Ba2LuScAu2Te6 (C2/m)
functional: r²SCAN
cell volume per atom: 31.2 Å3/atom

HLiTe (#26), (1 1 0) slab, film thickness 3.7 Å
functional: HSE
theoretical minimum direct energy gap: 4.066 eV